Calculated properties

Compound  Space group  System  Theory  Remark  Result
polar orthorhombic (Pca21) ZrO2 with Ba on 6.25% of the cation sites and compensating vacancies on 3.12% of the O sites  -  (001) film at -2% biaxial strain, one quasi-random Zr30Ba2O62 cell  r2SCAN+rVV10  not checked against measurements  a-axis lattice parameter 5.209 Å; lattice parameter b 4.955 Å; c lattice parameter 5.212 Å
bare monoclinic ZrO2(-111) slab  -  etch step PF3(g) → F (on 1 Zr) + PF2 (on 1 O and 2 Zr) (PF3 breaking its P-F bond), A_cell = 1.33 nm²  RPBE//r2SCAN+rVV10  not checked against measurements; the path starts from an adduct; the saddle covers only a later part of the step  activation energy from the adsorbed state -0.04 eV; TS energy relative to isolated reactants -0.14 eV; ΔE‡_overall (maximum of Ej − Ei with state j after state i) 0.00 eV
wurtzite-type GaN with calcium substituted on 4.17% and zirconium on 4.17% of the cation sites  -  stress-free, one Ga44Ca2Zr2N48 SQS, most favourable unconstrained ferroelectric reversal path identified in a cell of 48 f.u.  HSE06 on r2SCAN+rVV10 geometries  -  calculated band gap (at the transition state) 2.9 eV
aqueous-phase ligand exchange between [TaF(OH)4(H2O)] and HF yielding [TaF2(OH)3(H2O)] + H2O  -  -  r2SCAN-D4/SMD//B3LYP-D4 with 12 explicit outer waters  not checked against measurements, and ωB97M-V/SMD's mean absolute error on binding constants is 1.8 log units  common logarithm of the reaction equilibrium constant at 25 °C 3.7
AlN with an amorphous structure  -  reaction Al-N + H2O → Al-OH + H-N of one molecule with one Al-N bond, one scissile bond of 2.04 Å picked for a low-energy TS, attacked Al centre bearing 4 N, departing N bearing 4 Al at 87°, 114° and 116° to the scissile bond  r2SCAN+rVV10  this method missed its lab check on reaction energies; a learned potential made the glass; other bonds change too; the search is unsure in glasses with a metal  ΔG of reaction at 25 °C, 1 bar per gas -0.49 eV; ΔG of reaction at 400 °C, 1 bar per gas 0.19 eV; ΔG of reaction at 900 °C, 1 bar per gas 1.06 eV
GaN  #186  ordered alloy with Sc substituting for 1 of 2 Ga atoms, wurtzite, charge-neutral GaScN2 cell, space group P3m1, Sc occupying entire (0001) planes, (10-10)[-12-10] shear with all other stress components relaxed  r2SCAN  -  relative volume change at 21% shear strain -2.4 %; relative volume change at 24.5% shear strain -3.7 %
fluorinated (111) facet of bixbyite In2O3 carrying 3.4 F per square nanometre  -  ligand transfer F* + BCl3 → Cl* + BFCl2, which hands Cl to a top In atom (originally bonded to 3 O and 3 F), 1.78 nm² slab cell  r2SCAN+rVV10  not checked against measurements  ΔE_ads before reaction (negative if bound) -1.83 eV; overall reaction energy, separated reactants to separated products -0.99 eV; final-state energy before desorption, relative to the separated reactants -1.21 eV; desorption energy of the product molecule 0.22 eV
H-saturated Si(100)-2×1 (two H per dimer, one on each Si)  -  band of the Hf-N stretch of N bonded to two C and Hf (mixed with the rock of CH3 bonded to C; skeletal bend at N bonded to two C and Hf; 3 modes per cell) at the reacting site after the step Si-H* + Hf(NEtMe)4 → Si-Hf(NEtMe)3* + HNEtMe, 1.2 nm² per periodic cell  rev-vdW-DF2  the product may have lower forms  bond length averaged over the stretching bonds 2.017 Å
the reaction Al(CH3)2* + CuCl* → Al(CH3)2Cl* + Cu* on Cu(111)  -  -  harmonic transition-state theory on rev-vdW-DF2  this method missed its lab check on barriers; the path may rise further; only an estimate, as no saddle converged  log10 of the backward rate constant in site⁻¹ s⁻¹ at 300 °C and unit coverages 12.4
the gas-phase ion-pair formation e⁻ + MoO2(Me-amd)2 → MoO(Me-amd)2⁺ + O⁻ + e⁻  -  Me-amd: N,N'-dimethylacetamidinato  PBE0-D3(BJ)//ωB97X-D3(BJ)  not checked against measurements  thermochemical reaction threshold ΔE(0 K) 9.06 eV
aqueous cleavage of the Sn-O bond of Sn(OH)3-OZn(OH)(H2O)2 (a cluster model of an oxide of In, Ga, Zn or Sn, such as IGZO or ITO) by acid hydrolysis with H3O⁺  -  explicit solvation by 3 extra waters, 1 molar etchant, hydrolytic mechanism  LC-ωPBE-D3(BJ)/SMD//B3LYP-D4  this method missed its lab check; includes the metal's uptake of water; the metal may hold too few waters; forms with a further bridge, which can be much lower, were left out  complexation free energy at 25 °C (reactant complex minus separated reactants) -109.1 kJ/mol; Gibbs free energy of activation for Sn–O bond cleavage at 25 °C relative to the separated reactants -36.0 kJ/mol; relative Gibbs energy of the post-reaction complex (25 °C, separated reactants as zero) -86.8 kJ/mol
Y-doped m-HfO2 (P21/c), 18.8 cat% Y, with 4.69% compensating O vacancies  -  unstressed, disorder represented by a single Hf26Y6O61 quasirandom cell  HSE06  not checked against measurements  tr(ε∞)/3 4.08
5-atom Ru cluster on the TiN(111) surface terminated with a monolayer of O substituting for the next N layer  -  lowest-energy non-flat-lying structure  r2SCAN+rVV10  an idealized termination  shortest Ru-Ru internuclear distance in the cluster 2.27 Å; shortest bond length to surface O 2.03 Å; net Bader charge of the cluster 1.54 e; cluster-projected net spin moment, Hirshfeld scheme 5.8 Bohr magnetons; cluster–support adhesion energy, E_adh (gas-phase cluster fixed in the adsorbed geometry as reference, positive for binding) 4.94 eV
otherwise clean InP(001)-2×4 with mixed dimers  -  reaction H* + H* → H2(g) (recombinative desorption) at the two atoms of one dimer (In-H and P-H), 2.77 nm² cell  r2SCAN+rVV10  -  zero-point energy correction to the activation energy -0.09 eV; zero-point energy correction to the reaction energy to the separated products -0.10 eV
NH3* on Si-terminated IrSi(011) (setting with b < a < c)  -  -  rev-vdW-DF2  -  shortest N–Si bond length between adsorbate and surface 1.96 Å; length of the N–H bond in the adsorbed state 1.03 Å
amorphous Si3N4 surface with 4.3 NH2 nm⁻² and 4.3 NH nm⁻²  -  reaction RuCpEt(CO)2 → Ru(C5H5)Et(CO)* + CO (RuCpEt(CO)2 = dicarbonyl(cyclopentadienyl)(ethyl)ruthenium), in-plane cell area 1.16 nm²  rev-vdW-DF2//r2SCAN+rVV10  not checked against measurements; its edge-sharing tetrahedra may be unusually reactive; one patch of a glass that a learned potential made; the slab has a lower form  energy change of reaction from isolated reactants to adsorbed products 0.53 eV; overall reaction energy, separated reactants to separated products 0.80 eV; desorption energy E_des of the gas-phase product 0.27 eV
the reaction cyclo[C(C(CH)(CH3))CHCHC(CH2)CHCH]* + O* → cyclo[C(C(C)(CH3))CHCHC(CH2)CHCH]* + OH* on Ru(10-11)  -  -  RPBE//rev-vdW-DF2  not checked against measurements  reaction energy with each species adsorbed separately 0.35 eV
bare W(110)  -  (cyclopentadienyl)tris(dimethylamido)hafnium adsorbed on a full inhibitor layer of hexanethiol (bound by HexSH → C6H13S* + ½ H2; 6.1 per nm²), less one molecule per cell,, 1.48 nm² cell, gas at 10 Pa  transition-state theory on optB88-vdW//r2SCAN+rVV10  not checked against measurements; the reference layer relaxed to a lower form; with estimated vibrations  log₁₀ of the equilibrium fractional surface coverage of the undissociated molecule at 250 °C, reactions excluded -6.1
SiO2/4H-SiC(1-100) stack  -  C atom (bonded to 3 Si at 1.78 to 1.79 Å; 0.0 Å from the defect's centre; 0.2 Å into the 4H-SiC from the interface) at a C dangling bond (backed by three Si) (charge -1; 0.2 Å into the 4H-SiC from the interface) in a stack  PBEsol ΔSCF on HSE06 geometries  atoms' shifts narrowly missed their lab check; one small model of the interface  ΔBE(C 1s) vs. the interior average of defect-free 4H-SiC -2.12 eV; initial-state term of the C 1s XPS chemical shift, measured from the mean peak position within the 4H-SiC of the defect-free model -2.12 eV; screening contribution to the C 1s binding-energy shift, referenced to the average peak position inside the 4H-SiC without the defect 0.00 eV
second TS in the aqueous Si-Ge bond-breaking reaction between HF and the Si(GeH3)2(OH)-GeH3 cluster model of SiGe  -  3 further explicit waters, etchant at 1 mol/L, associative path; at this point: Si-Ge breaks  B3LYP-D4/C-PCM  -  internuclear distance of the scissile Si–Ge bond to the leaving group 3.559 Å; imaginary frequency magnitude 44 1/cm
CN* → C* + N* on O-precovered Mo(110) (10.7 O atoms/nm²)  -  slab cell with a surface area of 1.12 nm²  harmonic transition-state theory on r2SCAN+rVV10//rev-vdW-DF2  the same calculation in rev-vdW-DF2 missed its lab check on clean surfaces' barriers; the layer has a lower arrangement that the search missed; the barrier may be far too high, as the path may not begin at the reactant's lowest pose; the surface itself rearranges; the layer rearranges into a higher form than its reference, and a lower one may exist  lg(k_fwd/s⁻¹) at 200 °C -3.6; lg(k_fwd/s⁻¹) at 300 °C -0.7; lg(k_fwd/s⁻¹) at 400 °C 1.3
Al(N(CH3)2)2* + TaCl5* → Al(N(CH3)2)2Cl* + TaCl4* on the Al-terminated Al3Ta(110) surface  -  -  rev-vdW-DF2  this method puts whole depositions too far uphill; the program warned about an electronic state  reaction energy with each species adsorbed separately -1.60 eV
cluster of 6 Mo atoms on a MoSe2 monolayer  -  most stable configuration found, no reaction with the surface  r2SCAN+rVV10  this method missed its lab check; rests on an intact structure that is metastable against reacting with the surface  binding energy per atom relative to isolated adatoms (positive = bound) 2.28 eV; detachment energy of one atom to an isolated adatom 3.42 eV; energy per atom relative to the bulk metal 2.74 eV; energy released per atom on forming the adsorbed cluster from free gas-phase atoms (positive if exothermic) 3.24 eV; E_4 + E_2 − EN (adsorbed clusters, N the total number of atoms) 4.62 eV; E_3 + E_3 − EN (adsorbed clusters, N the total number of atoms) 5.45 eV
NbAl3  #139  (103) face, outer planes as cut: Nb/Al/Al/Al at depths of 0.0/0.6/1.2/1.7 Å, axes: 3.8 × 3.8 × 8.6 Å  RPBE//rev-vdW-DF2  not checked against measurements  work function 3.4 eV
the aqueous reaction H2O + SiH(OH)(GeH3)2 → SiH(OH)2(GeH3) + GeH4  -  undissociated molecules at 1 mol/L in pure water, no explicit solvent  DLPNO-CCSD(T)/CBS//B3LYP-D4 plus ωB97M-V/SMD solvation  checked against only a few measurements  reaction free energy at 25 °C -90.9 kJ/mol
Cl-passivated Si(001)-(2×1) with one Ge atom immediately below the reaction site  -  reaction H2(g) + Cl* → H* + HCl(g) (exchange with a surface group; the two bonds swap partners) at a surface Si atom, in-plane supercell area 2.36 nm²  ωB97M-V//r2SCAN+rVV10  not checked against measurements  adsorption energy of the reactant before it reacts (negative values mean binding) -0.04 eV; reaction energy ΔE, separated reactants → separated products 0.73 eV; product-complex energy relative to the separated reactants (products adsorbed, not yet desorbed) 0.59 eV; desorption energy E_des (gaseous product) 0.14 eV
interstitial C at the Σ3 (112)[1-10] symmetric tilt grain boundary in fluorite CoSi2  -  optimal segregation site, A = 1.04 nm² per solute atom  r2SCAN  -  smallest C-Si spacing around the C solute 1.84 Å; smallest C-Co spacing around the C solute 1.91 Å; net Bader charge of the C solute -2.68 e; Voronoi volume VV of solute C 9.9 Å3
wurtzite GaN containing 4.17 at.% scandium relative to total cations  -  zero stress, one Ga46Sc2N48 special quasirandom structure (SQS), single-domain  r2SCAN+rVV10  not checked against measurements  elastic stiffness C11 352 GPa; elastic stiffness C12 137 GPa; elastic stiffness C13 104 GPa; elastic stiffness C33 379 GPa; elastic stiffness C44 93 GPa
surface reaction CH2CHCCH2(ads) + O(ads) → CH2CHCCH(ads) + OH(ads) on Rh(211)  -  -  r2SCAN+rVV10//rev-vdW-DF2  the same calculation in rev-vdW-DF2 missed its lab check; the slab's lower magnetic state isn't used  barrier height from the separately adsorbed reactants 0.94 eV
gaseous Te(tBu)  -  name: (tert-butyl)tellurium  ωB97X-D3(BJ)  -  ZPE 3.307 eV
a-In–Ga–Zn–O with cation ratio In:Ga:Zn = 3:2:1  -  O atom (bonded to 2 In and 1 Ga at 1.83 to 2.31 Å), pristine structure from quench run 2  HSE06 on r2SCAN geometries  such values missed their lab check; a learned potential made the glass  C_Q(¹⁷O) 4.60 MHz
amorphous HfO2 with 6.7 OH per nm²  -  reaction [C6H6N]* + HfCp2Cl2 → Cl* + [C6H6N]Hf(C5H5)2Cl (HfCp2Cl2 = dichlorobis(cyclopentadienyl)hafnium) at a full inhibitor layer of aniline (bound by aniline + OH* → C6H6N* + H2O; 4.2 per nm²), 1.19 nm² cell, gas at 10 Pa  transition-state theory on r2SCAN+rVV10  not checked against measurements; one patch of a glass that a learned potential made; with estimated vibrations  log₁₀ of the net reaction rate per surface site (s⁻¹) at 150 °C, side reactions ignored -19.0; log₁₀ of the net reaction rate per surface site (s⁻¹) at 250 °C, side reactions ignored -15.5; log₁₀ of the net reaction rate per surface site (s⁻¹) at 350 °C, side reactions ignored -13.0